Computed values

With G0W0@ωB97X-D3(BJ)//ωB97X-D3(BJ), we obtain for gaseous Fe(CO)(NO) (name: carbonyl(nitrosyl)iron) (remark: not checked against measurements; spin-contaminated) a BE of occupied level 13 (levels counted from the highest, degeneracies grouped) of 16.0 eV, a BE of occupied level 14 (levels counted from the highest, degeneracies grouped) of 16.2 eV, a BE of occupied level 15 (levels counted from the highest, degeneracies grouped) of 16.2 eV, a BE of occupied level 16 (levels counted from the highest, degeneracies grouped) of 16.7 eV, a BE of occupied level 17 (levels counted from the highest, degeneracies grouped) of 19.3 eV and a BE of occupied level 18 (levels counted from the highest, degeneracies grouped) of 20.2 eV. With harmonic transition-state theory on RPBE//rev-vdW-DF2, we obtain for the reaction Ir(cyclo[C(CH2CH2)CHCHCHCH])(cod)* → Ir(cod)* + cyclo[C(CH2CH2)CHCHCHCH]* on Ir(100) (cod: 1,5-cyclooctadiene) (remark: close to its periodic image, so may depend on the cell's size; the barrier may be far too high, as the path may not begin at the reactant's lowest pose; no saddle, as the path falls straight to the products) a common logarithm of the rate constant of the back reaction in s⁻¹ per site, at 300 °C and unit coverages of -3.7. With RPBE, we obtain for lithium diffusion in bulk face-centered cubic rhodium (remark: the same calculation in r2SCAN missed its lab check) an energy of substitutional Li above the most favourable Li configuration there of 0.00 eV, an energy of substitutional Li paired with an Rh-site vacancy, relative to the lowest-energy Li state there of 1.68 eV and a relative energy of the Li interstitial or interstitialcy, referenced to the most stable Li state there of 3.04 eV. With r2SCAN+rVV10, we obtain for the (1-102) surface of α-Al2O3 with 12.3 HF per nm² adsorbed on the clean surface (1.22 nm² cell) (remark: a rebuilt layer, which a real surface needn't reach) an E_HOMO of the slab's top half (vs. vacuum level) of -8.05 eV and a LUMO level of the upper half of the slab relative to vacuum of -1.86 eV. With BEEF-vdW on rescaled rev-vdW-DF2 geometries, we obtain for one Pd atom filling a single Zr vacancy 1.1 Å beneath the Si-terminated (021) facet of ZrSi2 (axes c < a < b) (remark: the same calculation in rev-vdW-DF2 missed its lab check on pure metals) a formation energy of substitutional Pd on the Zr site (referenced to the elemental solids) of 1.68 eV and an impurity segregation energy, E(this site) − E(same site type 4.6 Å deep) of -1.29 eV. Calculations on a rhodium-on-silicon substitution (RhSi) in hexagonal Si2Ta (P6_222) with r2SCAN yield a Bader charge on Rh of -0.96 e, an atomic magnetic moment of rhodium of 0 μ_B, a relaxation volume of 4.5 Å³, a d_min(Rh-Si) of 2.49 angstrom and a d_min(Rh-Ta) of 2.68 angstrom. With r2SCAN+rVV10, we obtain for the reaction Zr-O-H* + InMe3 → Zr-O-InMe2* + CH4 (next cycle's ligand exchange; following O-H* + ZrCl4 → O-ZrCl3* + HCl and then O-ZrCl3* + H2O → O-ZrCl2(OH)* + HCl and then O-ZrCl2(OH)* + H2O → O-ZrCl(OH)2* + HCl and then O-ZrCl(OH)2* + H2O → O-Zr(OH)3* + HCl; the grafted Zr is bonded to one O and one OH of the surface) on hydroxylated α-cristobalite SiO2(101) (single silanols, 4.9 OH/nm²) (1.63 nm² cell) (remark: other bonds change too) a zero-point contribution to the reaction energy, with reactants and products each at infinite separation of 0.06 eV. With RPBE-D3(0) on r2SCAN+rVV10 geometries, we obtain for one F atom on free-standing monolayer 1H-MoS2 with one S vacancy in the upper face (remark: r2SCAN+rVV10 missed the one such barrier measured; bonds of the sheet break open; the atom probably desorbs more easily than it passes; partly strain, at r2SCAN+rVV10's lattice constant) a top-to-bottom penetration barrier from the landing site of 5.83 eV and a permeation barrier from below, referenced to the landing site of 3.71 eV. With r2SCAN+rVV10, we obtain for polar orthorhombic (Pca21) Hf0.25Zr0.75O2 with La on 12.5% of the cation sites and compensating vacancies on 3.12% of the O sites (stress-free, one quasi-random Zr21Hf7La4O62 cell) (remark: the polar phase is strongly distorted) an average Born effective charge of La of 4.25 e, an average Born effective charge of Zr of 5.33 e, an average Born effective charge of Hf of 5.22 e and an average Born effective charge of O of -2.67 e. Calculations on gaseous Fe(allyl) (name: (allyl)iron) with G0W0@ωB97X-D3(BJ)//ωB97X-D3(BJ) (remark: not checked against measurements; a ground state's spin is unsure) yield a BE of occupied level 7 (levels counted from the highest, degeneracies grouped) of 11.9 eV, a BE of occupied level 8 (levels counted from the highest, degeneracies grouped) of 12.4 eV, a BE of occupied level 9 (levels counted from the highest, degeneracies grouped) of 12.6 eV, a BE of occupied level 10 (levels counted from the highest, degeneracies grouped) of 12.7 eV, a BE of occupied level 11 (levels counted from the highest, degeneracies grouped) of 12.8 eV and a BE of occupied level 12 (levels counted from the highest, degeneracies grouped) of 13.4 eV. With r2SCAN, we obtain for a Ga atom (bonded to 4 O; to 5 O without the defect; 2.13 Å from the defect) at an O vacancy (charge +2; the missing O was bonded to 3 Ga; nearest metals Ga at 2.0 Å, Ga at 2.1 Å, Ga at 2.2 Å, In at 3.2 Å and Ga at 3.7 Å) in amorphous indium-gallium oxide (1:2 In:Ga) (remark: such values missed their lab check; a learned potential made the glass; includes a lasting rearrangement of the glass) a C_Q(⁷¹Ga) of -19.2 MHz and an EFG asymmetry parameter η of 0.51. With transition-state theory on r2SCAN+rVV10, we obtain for the reaction Ti(NMe2)3* → Ti(NMe2)2* + NMe2* (further dissociation; following Ti(NMe2)4 → Ti(NMe2)3* + NMe2*; the grafted Ti is bonded to three Al of the surface) on uncovered Al(111) surface (1.10 nm² cell) (remark: not checked against measurements; a structure isn't fully relaxed) a common logarithm of the reaction rate constant over the barrier (s⁻¹) at T = 100 °C of 0.9, a common logarithm of the reaction rate constant over the barrier (s⁻¹) at T = 200 °C of 3.4, a common logarithm of the reaction rate constant over the barrier (s⁻¹) at T = 300 °C of 5.0 and a common logarithm of the reaction rate constant over the barrier (s⁻¹) at T = 400 °C of 6.1. Calculations on substitutional Si on Al sites at the IrAl(110)/TaN(0001) interface (WC-type TaN, Ta-terminated) (one solute atom per 1.14 nm², matched at 9:16 surface cells, rotated by 5.9°, TaN strained by -0.4% and -4.2%) with PBEsol (remark: the same calculation in r2SCAN missed its lab check; an idealized interface, with no sites tried inside the TaN; the conductor would break within itself first) yield a Rice-Wang embrittlement energy per solute atom, signed negative for embrittlers and positive for cohesion enhancers, solute ending up on the TaN fracture surface of 2.88 eV. Calculations on C diffusion along the Σ5 (001) twist grain boundary in fcc Cu with RPBE (remark: the same calculation in r2SCAN missed its lab check; may depend on the cell's width) yield an Ea along [-130], with any defect formation energy included of 0.60 eV, an activation energy difference relative to bulk diffusion, along the easiest direction of -0.46 eV and a segregation-corrected activation energy difference, Qgb + E_seg − Q_bulk (easiest direction) of -1.06 eV. With r2SCAN, we obtain for an O atom (bonded to 3 In; 2.62 Å from the defect) at an O vacancy (charge +2; the missing O was bonded to 2 In and 1 Zn; nearest metals Zn at 2.2 Å, In at 2.3 Å, In at 2.9 Å, Ga at 3.0 Å and In at 3.6 Å) in amorphous phase of In-Ga-Zn-O with 10:1:1 cation stoichiometry (remark: such values missed their lab check; a learned potential made the glass) a ¹⁷O QCC (C_Q) of -4.83 MHz and an EFG asymmetry parameter η of 0.72. With r2SCAN+rVV10, we obtain for the reaction Si-O + NH3 → Si-NH2 + H-O of one molecule with one Si-O bond in ZrSiO4 in non-crystalline form (at one 1.64 Å bond picked as typical, with the attacked Si bonded to 4 O, and the leaving O to 1 Si and 2 Zr at angles of 113° and 132° to the bond) (remark: barely checked against measurements; a learned potential made the glass; other bonds change too; probably about 0.2 eV too low, to judge by coupled cluster on molecules; the search is unsure in glasses with a metal; includes the molecule's move from another atom, where it may react more easily) an energy barrier relative to the most stable pre-reaction complex at the bond of 3.23 eV.